Task: estimate the DFT-LDA result for Cd6Hg2S7Se (space group P3m1) (+2% (11-20) biaxial strain, out-of-plane dimension fixed).
Answer: calculated band gap 0.21 eV

Q: What does vdW-DF2 give for NiCu5 (space group Cmmm) (at 2.5 GPa)?
A: The density of states within about 0.2 eV of the Fermi level is 0.380 states/eV per atom.

Q: What does SCAN+rVV10 give for Zn2AuTi (space group P4/mmm)?
A: The formation energy is -0.35 eV/atom.

Q: What does SOGGA give for a sheet of GeSeTe (-0.5% biaxial strain in its plane)?
A: The lowest optical phonon at the zone centre (negative if imaginary) is 77.90 cm⁻¹.

Task: estimate the GLLB-SC result for AlGa2ScN4 (space group Pm).
Answer: mean electron effective mass 0.29 m_e

Q: What does vdW-DF-C09 give for IrCo5 (space group P-62m)?
A: The density of states within about 0.2 eV of the Fermi level is 1.341 states/eV per atom, the spin polarisation near the Fermi level is 2.06 % and the largest spin moment on one atom is 1.590 μB.

Task: estimate the GGA-PBEsol result for AlGaP2 (space group C2/m).
Answer: volume 20.6 Å³/atom

Task: estimate the OFR2 result for α-O (space group C2/m) (started as C2/m).
Answer: largest spin moment on one atom 0.809 μB

Task: estimate the MVS result for KCsGe2As2 (space group P3m1).
Answer: mean electron effective mass 0.46 m_e

Task: estimate the PET-OMat-S (machine-learned potential) result for Al2Co3Si (space group P-3m1).
Answer: shear modulus (Hill average) 76.12 GPa, Young's modulus (Hill average) 201.0 GPa, elastic constant C11 324.2 GPa, elastic constant C12 137.8 GPa, elastic constant C13 101.0 GPa and elastic constant C33 352.9 GPa

Task: estimate the HSE06 hybrid DFT result for Au6BBi2 (space group Fm-3m).
Answer: volume 19.0 Å³/atom

Task: estimate the HSE06 hybrid DFT result for Al2Ge2Te7 (space group C2/m) (in the unit cell of Ga2Ge2Te7).
Answer: calculated band gap 0.00 eV

Q: What does LAK give for AuRhO2 (space group P63/mmc)?
A: The mean electron effective mass is 0.56 m_e.

Q: What does GGA-PBEsol give for Ir2RbCs3Cl2Br10 (space group Pmm2) (pressurized to 8 GPa) (remark: doubtful)?
A: The volume is 24.4 Å³/atom.

Task: estimate the PET-MAD-S 1.6 (machine-learned potential) result for Ni4CuAgIn6 (space group P2/m).
Answer: volume 18.1 Å³/atom

Q: What does MACE-MPA-0 (machine-learned potential) give for AlAuZn2 (space group P4/mmm)?
A: The volume is 16.0 Å³/atom.

Task: estimate the HSE06 hybrid DFT result for AgPtO2 (space group P2/m).
Answer: calculated band gap 1.64 eV

Q: What does MS0 give for Al4InRhSc (space group P4/mmm)?
A: The formation energy is -0.63 eV/atom.

Q: What does r2SCAN meta-GGA give for Zn2Al2Au2Sc3 (space group Cm)?
A: The formation energy is -0.65 eV/atom.

Q: What does GGA-PBEsol give for ZnTiH6 (space group Fm-3m)?
A: The volume is 11.2 Å³/atom.

Task: estimate the r2SCAN meta-GGA result for K2TeBrCl5 (space group I4mm) (uniaxial [100] strain of -2.4%).
Answer: volume 29.9 Å³/atom

Task: estimate the rSCAN result for TaSi5CGe5 (space group P3m1) (remark: doubtful: it includes the strain energy of another functional's geometry).
Answer: formation energy 0.41 eV/atom

Task: estimate the r2SCAN meta-GGA result for Rb2Sc2Sb2S (space group I4/mmm).
Answer: formation energy -1.24 eV/atom

Task: estimate the r2SCAN meta-GGA result for Au5Ru (space group C2/m) (remark: doubtful: the k-mesh, or the interpolation on it, may be too coarse).
Answer: mean distance to the nearest neighbour 2.790 Å, lattice constant a 12.51 Å, lattice constant b 2.790 Å and lattice constant c 5.975 Å